DFT results

Ti2InN in P63/mmc, (11-20) surface, 7.6 Å film / r2SCAN+SOC (remark: doubtful: it includes the strain energy of another functional's geometry) / surface energy σ: 1.88 J/m²
MgSn2As2 (11-20) in R-3m, rhombohedral, 8.1 Å thick / SG4 (remark: doubtful: it includes the strain energy of another functional's geometry) / surface energy σ: 0.61 J/m²